First-principles data

compound, symmetry, case, functional, remark, result
F-covered NiSi(111) surface with Ni/Si termination (atomic F adlayer), -, slab area 1.16 × 10⁻¹⁴ cm² per cell, RPBE//rev-vdW-DF2, "not checked against measurements; the surface itself rearranges; may be far too high, as forms that rebuild the surface were set aside", "ΔEf per adsorbate at 13.8 nm^-2 vs. F2(g), mean -3.37 eV"
Rh(CH3)(PF3)2* → Rh(PF3)2* + CH3* on Al/Rh-terminated RhAl(110), -, -, r²SCAN+rVV10//rev-vdW-DF2, this method puts whole depositions too far uphill, ΔE_rxn (species adsorbed separately) -0.69 eV
gaseous CuCp(PMe3), -, name: (cyclopentadienyl)(trimethylphosphine)copper, r²SCAN-D4//ωB97X-D3(BJ), not checked against measurements, first vertical ionization energy 6.84 eV; first adiabatic ionization energy 6.67 eV
180° DW on (10-10) in wurtzite-type ZnO, -, "zigzag inversion domain boundary of IDB* type, (0001) biaxial strain of +2%", LDA on r²SCAN+rVV10 geometries, not checked against measurements, wall energy 163.1 mJ/m²; areal energy barrier for rigid domain-wall motion by one step 189.4 mJ/m²
H interstitial near the nitrided SiO2/4H-SiC interface on the polar (0001) and (000-1) faces, -, "4.9 Å into the 4H-SiC from interface 1, the Si face, (0001), of 4H-SiC against nitrided SiO2, bonded to 1 C + 1 Si at charge +1, bonded to 2 Si at charge -1", HSE, one site in one model; this method missed its lab check, "A_iso(1H) of the atom with the highest spin population, q = 0 1055.8 MHz"
CuAl2, I4/mcm, "freestanding 0.57 nm thick membrane with (110) surface orientation, made, 5-layer slab, Al-terminated on both sides, outermost Al–Al interlayer spacing 1.35 Å before relaxation, ordered Cl adlayer on the top surface at 4.9 atoms/nm², transport along [1-1-1] at 300 K", PBEsol on rescaled r²SCAN geometries, not checked against measurements, G_ball/W 5.84 G₀/nm; Sharvin conductance per unit area 0.799 ×10¹⁵ S/m²; ratio of ballistic conductance per cross-sectional area to that of the bulk 0.813; σ/σ_bulk (same constant τ) 0.577; ballistic conductance ratio G/G_clean (same crystallographic direction) 0.715
amorphous In-Zn mixed oxide with a molar In-to-Zn ratio of 1:2, -, "H atom (of a hydroxyl; nearest O at 0.966 and 2.45 Å; its O has Zn at 2.07 Å (which has 4 O), In at 2.16 Å (5 O), In at 2.20 Å (6 O)) at interstitial H (charge +1; as a hydroxyl; nearest metals Zn at 2.5 Å, Zn at 2.6 Å, In at 2.6 Å, In at 2.6 Å and Zn at 2.8 Å)", r²SCAN, "such values missed their lab check, which had only other elements; a learned potential made the glass", C_Q (e²qQ/h) of ²H 0.301 MHz; EFG tensor asymmetry 0.01
4H-SiC, P63mc, "Pt on Si's site, on the hexagonal site of Si, net spin 1 μB at charge +1 and 2 μB at charge 0", HISS, the spin is unsure; such values missed their lab check, "Franck–Condon shift dFC in charge state +1, from the geometry of charge state 0 0.32 eV; SHR in charge state +1, from the geometry of charge state 0 5.2; ħω_eff, charge state q = +1, along the +1/0 configuration coordinate 51 meV; Franck–Condon shift dFC in charge state 0, from the geometry of charge state +1 0.33 eV; SHR in charge state 0, from the geometry of charge state +1 5.2; ħω_eff, charge state q = 0, along the +1/0 configuration coordinate 54 meV"
reaction CH2F(g) → CHF(g) + H(g), -, -, ωB97M-V//ωB97X-D3(BJ), not checked against measurements, BDE(0 K) 3.98 eV
"loss of a C atom from CH3C(C)CHC(C)C* to the Ru(0001) surface, leaving CH3C(C)CHCC* + C*", -, -, rev-vdW-DF2, this method missed its lab check, energy barrier for the surface reaction from the adsorbed initial state 0.93 eV
F- and NH-containing amorphous Si3N4 after atomic rearrangement, -, "recoil ejection of SiF from the surface, whole SiF group kicked along the outward surface normal, 3 Si–N bonds to the surface, group's Si atom 1.49 Å below the topmost atom, 1.16 nm² cell, 0 K", r²SCAN+rVV10 on r²SCAN geometries, not checked against measurements; a learned potential made the glass, unrelaxed removal energy of neutral SiF (all atoms fixed) 12.46 eV
gas-phase reaction ScHCl2 → ScCl2 + H, -, -, PBE0-D3(BJ), -, reactant Sc-H distance to the leaving group 1.794 angstrom; summed Wiberg-Mayer bond order to the departing ligand 0.80; k_rel (relaxed force constant) of the bond undergoing dissociation 150 N/m; Bader charge of the leaving ligand in the reactant -0.59 e; vertical electronic dissociation energy (unrelaxed fragments) 286 kJ mol⁻¹
"Hf0.5Zr0.5O2 (polar orthorhombic, No. 29) doped with Ga on 3.12% of cation sites and F on 1.56% of anion sites", -, "stress-free, one SQS (Zr16Hf15GaO63F), homogeneous switching, polar layers become spacers and spacers become polar", r²SCAN+rVV10, this method missed its lab check; another path to the same state is lower; real films switch at far lower fields, "theoretical intrinsic coercivity from the steepest slope of the polarization-reversal path, forward 16.1 MV/cm; intrinsic Ec from the steepest slope of the path (backward) 14.7 MV/cm"
reaction WCp2* + H* → W(Cp)* + CpH* on W(110), -, -, rev-vdW-DF2, "this method missed its lab check; the saddle is only one stage's, and another may be higher; DFT didn't follow the whole path", activation barrier with respect to the separately adsorbed reactants 1.95 eV
amorphous Ta2O5 with 4.7 OH per nm², -, "reaction [C2H5O]* + HfCl4 → Cl* + [C2H5O]HfCl3 at a full inhibitor layer of ethanol (bound by EtOH + OH* → C2H5O* + H2O; 4.7 per nm²), 1.27 nm² cell, gas at 10 Pa", transition-state theory on ωB97M-V//r²SCAN+rVV10, "not checked against measurements; from a constrained structure, not a true saddle; in the adsorbed product the ligand only bridges to the surface; one patch of a glass that a learned potential made; the products lie above the transition state; the slab has a lower form; the top may be a constrained point on the way into the layer; with estimated vibrations", "log10 of the net rate per site in s⁻¹ at 150 °C, ignoring competing reactions 2.9; log10 of the net rate per site in s⁻¹ at 250 °C, ignoring competing reactions 2.3; log10 of the net rate per site in s⁻¹ at 350 °C, ignoring competing reactions 1.8"
"P42/nmc-phase HfO2 whose cation sites are 12.5% Gd and whose O sites are 3.12% vacant, the vacancies compensating the dopant", -, "fully relaxed, single Hf28Gd4O62 SQS", LDA, "not checked against measurements; the tetragonal cell is distorted, and is tetragonal only on average", "shortest axis of the pseudocubic unit cell 5.064 angstrom; pseudocubic lattice parameter bpc, with apc ≤ bpc ≤ cpc 5.065 angstrom; pseudocubic long-axis length 5.082 angstrom"